Calculated properties

Crystal	Symmetry	Case	Theory	Remark	Result
theta-Ni2Si	P63/mmc	r2SCAN structure	HSE06	the lattice has imaginary phonons at 295 K in one or more functionals	ballistic conductance per unit area across the (0001) plane 0.891 ×10¹⁵ S/m²; ballistic conductance per unit area across the (101̄0) plane 0.945 ×10¹⁵ S/m²; ballistic conductance per unit area across the (112̄0) plane 0.921 ×10¹⁵ S/m²; ballistic conductance per unit area across the (101̄1) plane 0.936 ×10¹⁵ S/m²
aqueous-phase Si–O bond scission in the SiO₂ model cluster Si(OSiH₃)F₂-OSiH₃ by H2O with the assistance of ethylenediamine (EDA)	-	3 extra explicit H2O, [etchant] = 1 M, associative pathway	PBE0-D3(BJ)/SMD//B3LYP-D4	this method missed its lab check; in ωB97M-V/SMD it lies below a neighboring minimum, so is no barrier from that side	ΔG‡ for H transfer via TS3 measured from the separated reactants at 25 °C -19.8 kJ mol⁻¹